Crystal	Space group	System	measured	Functional	Result
Ni2CoTeO6	R3	-	-	r²SCAN	density 6.35 g/cm³; energy above competing phases 35 meV/atom; cohesive energy 4.51 eV/atom
ZrMn2P2	I4/mmm	-	-	r²SCAN	density 6.41 g/cm³; energy above competing phases 171 meV/atom; cohesive energy 4.57 eV/atom; states at Fermi level 0.42 per eV per atom
SrCrF4	I4/mcm	-	SrCrF4 (I-4c2): density = 4.07 g/cm³ (X-ray density, X-ray diffraction)	r2SCAN+U+rVV10	density 4.13 g/cm³; energy above competing phases 2 meV/atom
Cs2SeF6	Fm-3m	treated as non-magnetic	-	r²SCAN	density 4.04 g/cm³; cohesive energy 3.42 eV/atom